Calculated properties

Task: estimate the HSE06 (partly with r2SCAN force constants) + T-matrix and Boltzmann transport result for Mo on Si's site in 4H-SiC (P63mc) (4H polytype, quasi-cubic (k) Si site, neutral, 2 unpaired electrons, 1e20 defects/cm³, averaged over directions) (remark: the same calculation in r2SCAN missed its lab check; leaves out scattering by the defect's spin or reorientation; from a small supercell, whose images affect the defect strongly).
Answer: LTC at 300 K with the defect modelled solely by its mass difference ΔM 202 W m-1 K-1 and κ$_{lat}$ at 300 K with the defect modeled as a pure force-constant perturbation 266 W m-1 K-1